Computed values

## GaN (gallium nitride), Vac_Ga–Vac_N, charge +2, spin 1, about Cs symmetry, nucleus: Ga with 4 N at 1.92 to 1.95 Å, 1.92 Å from the atom with the most spin, mean of 2 alike
PBEsol on HSE06 geometries results
remark: the isotropic part lacks core polarization
isotropic ⁶⁹Ga hyperfine coupling a: -42.9 MHz
axial ⁶⁹Ga hyperfine coupling b (A∥ = a + 2b): -0.96 MHz

## β-Ga2O3, point defect N_i, charge 0, spin 1/2, about C1 symmetry, nucleus: Ga with 3 O at 1.82 to 1.84 Å and 1 N at 1.89 Å, 1.89 Å from the atom with the most spin
PBEsol on HSE06 geometries results
remark: the isotropic part lacks core polarization
isotropic ⁶⁹Ga hyperfine coupling a: -58.8 MHz
axial ⁶⁹Ga hyperfine coupling b (A∥ = a + 2b): 5.75 MHz

## InGaZnO4 in P2/m, Ga on Zn's site next to a vacancy of In, Ga and Zn ordered in rows, charge -1, spin 1/2, on the In site with 6 O at a mean 2.19 Å, about Cs symmetry, nucleus: Ga with 5 O at 1.87 to 2.17 Å, 3.7 Å from the atom with the most spin, mean of 2 alike
r2SCAN on HSE06 geometries results
remark: the isotropic part lacks core polarization; in a test radical the isotropic part was over 25% off the all-electron value
isotropic ⁶⁹Ga hyperfine coupling a: -6.38 MHz
axial ⁶⁹Ga hyperfine coupling b (A∥ = a + 2b): 0.33 MHz

## GaAs (gallium arsenide), point defect As_i, charge 0, spin 1/2, about Cs symmetry, nucleus: Ga with 4 As at 2.44 to 2.46 Å, 5.6 Å from the atom with the most spin, mean of 2 alike
PBEsol on HSE06 geometries results
remark: the isotropic part lacks core polarization
isotropic ⁶⁹Ga hyperfine coupling a: 35.2 MHz
axial ⁶⁹Ga hyperfine coupling b (A∥ = a + 2b): 4.01 MHz